We ran r2SCAN on an N vacancy near the interface of a SiO2 layer on the polar faces of GaN (1.3 Å into the GaN from interface 1, the Ga face, (0001), of GaN against SiO2, at a site bonded to 4 Ga, Fermi level at the VBM of GaN, against N2 molecules) (remark: one site in one model; not checked against measurements) and found that its formation energy (q = -2) is 9.14 eV and its formation energy (q = -3) is 12.70 eV.

We ran PBEsol on Al hopping between interstitial positions in monoclinic zirconia (path: the lowest for long-range travel within one plane, charge +3) (remark: not checked against measurements) and found that its lowest eigenvalue of the saddle-point elastic dipole tensor relative to the orientation-averaged ground state (positive for lattice expansion) is -13.3 eV, its intermediate principal component of the activation elastic dipole, saddle point minus orientation-averaged ground state (positive if it expands the crystal) is 8.9 eV and its highest principal value of the activation elastic dipole tensor (saddle point minus orientation-averaged ground state, positive for expansion) is 16.5 eV.

We ran RPBE on Co substituting for Sc at the Σ3 (112)[1-10] symmetric tilt grain boundary in L12 Al3Sc (one solute atom per 1.64 nm²) (remark: not checked against measurements) and found that its segregation energy at the most stable site, relative to a substitutional site in bulk Al3Sc (negative = favorable segregation) is -1.05 eV.

When SiH2OC(CH3)(CHC(CH3)(O))* → SiHOC(CH3)(CHC(CH3)(O))* + H* on Rh(111) is calculated with harmonic transition-state theory on rev-vdW-DF2 (remark: this method missed its lab check on barriers; no saddle, as the path falls straight to the products; a reactant or product has no intact minimum; further bonds break past the saddle), the common logarithm of the rate constant of the back reaction in s⁻¹ per site, at 300 °C and unit coverages is 6.7.